Calculated properties

A neutral W vacancy in WSeS [P-3m1] (W-rich) was studied in r2SCAN+rVV10, where its E_f equals 5.87 eV.
Within r2SCAN meta-GGA, a neutral missing silver atom in monoclinic Ca2Cu2Ag [C2/c, #15] (at the Ag-rich extreme) (remark: ends as Cu on Ag's site beside a vacancy of Cu) is found to have an E_f of 0.86 eV.
Within r2SCAN meta-GGA, a neutral missing barium atom in monoclinic barium vanadium trisulfide (BaVS3) [Cc, #9] (at the Ba-rich extreme) is found to have an E_f of 6.23 eV.
Within r2SCAN meta-GGA, a neutral missing ruthenium atom in bilayer ruthenate Ca3Ru2O7 (at the Ru-rich extreme) is found to have an E_f of 1.78 eV.
A neutral O vacancy in SrNiP2O7 [P21/c] (site 4e at 0.32 0.12 0.55, O-rich) was studied in r2SCAN+U, where its E_f equals 4.42 eV.
Within r2SCAN meta-GGA, a neutral missing fluorine atom in monoclinic Ba2SrCu3F14 [C2/c, #15] (Wyckoff position 8f (0.25, 0.45, 0.43), in the F-rich limit) is found to have an E_f of 2.26 eV.
A neutral missing oxygen atom in monoclinic SrLa2WO7 [P21/c, #14] (Wyckoff 4e, x = 0.24, y = 0.16, z = 0.74, oxygen-rich growth conditions) was studied in r2SCAN meta-GGA, where its E_f equals 5.73 eV.
A neutral missing erbium atom in orthorhombic erbium monosilicide (ErSi) [Cmcm, #63] (at the Er-rich extreme) was studied in r2SCAN meta-GGA, where its E_f equals 3.46 eV.
Within r2SCAN meta-GGA, a neutral Mn vacancy in Cu2MnSiSe4 [Pmn21] (Mn-rich) is found to have an E_f of 1.86 eV.
Within r2SCAN+rVV10, a neutral missing selenium atom in γ-gallium(II) selenide (3a site (0, 0, 0.48), Se-rich conditions) is found to have an E_f of 3.13 eV.
Within r2SCAN+rVV10, a neutral missing arsenic atom in monoclinic La4SiAs2Se [P2/m, #10] (1g position, fractional coordinates 0.5, 0, 0.5, As-rich chemical potential) is found to have an E_f of 3.64 eV.
Within r2SCAN meta-GGA, a neutral missing aluminum atom in orthorhombic ZnInAlO4 [Cmcm, #63] (at the Al-rich extreme) is found to have an E_f of 11.09 eV.
Within r2SCAN meta-GGA, a neutral missing indium atom in orthorhombic Sr3In5 [Cmcm, #63] (In-rich chemical potential, lattice site 4c, frac. coords. [0, 0.84, 0.25]) is found to have an E_f of 1.51 eV.
Within r2SCAN meta-GGA, a neutral Si vacancy in chalcopyrite BeSiAs2 [I-42d] (Si-rich) (remark: ends as As on Si's site beside a vacancy of As) is found to have an E_f of 3.08 eV.
Within r2SCAN meta-GGA, a neutral missing barium atom in triclinic Ba2Sr13 [P-1, #2] (at the Ba-rich extreme) is found to have an E_f of 0.90 eV.
When C (graphite, P63/mmc) is measured, the vacancy formation energy is 7 eV (experimental estimate). A neutral single vacancy in graphite (carbon) [P63/mmc, #194] (2c site (1/3, 2/3, 0.25), C-rich conditions) was studied in r2SCAN+rVV10, where its E_f equals 8.22 eV.